DFT results

At the DFT (PBE) level, monoclinic Ti3IrSi4 in Pm, no. 6 shows a density of states within about 0.2 eV of the Fermi level of 0.555 states/eV per atom. At the DFT (PBE) level, a two-dimensional structure of MnPS3 (both in-plane lattice constants changed by -1.5%) shows a work function of 5.16 eV. At the DFT (PBEsol) level, ZrSnGe2O8 in Cmmm shows a mean electron effective mass of 0.30 electron masses. At the DFT (PBE) level, monoclinic Zn2HgSn in Cm, no. 8 (remark: doubtful) shows a mean Fermi velocity of 9.629 10⁵ m/s. According to DFT (PBEsol), rhombohedral Pb3Si4C3Ge4 in R3m, no. 160 has a theoretical band gap of 0.00 eV. According to DFT (PBE), orthorhombic MnSiO4 in Cmmm, no. 65 ((001) biaxial strain, ε = +1%) has a largest spin moment on one atom of 2.556 μB, an energy relative to the unstrained cell of 2.077 meV/atom and a mean in-plane stress, positive in tension of 4.200 GPa. According to DFT (PBEsol), vacancy-ordered double perovskite K2TiCl6 (remark: without LO-TO splitting) has a highest zone-center phonon frequency of 333 cm⁻¹. At the DFT-LDA level, a two-dimensional structure of TiSSe (fixed HfSSe cell) (remark: doubtful) shows an electron affinity of 5.67 eV.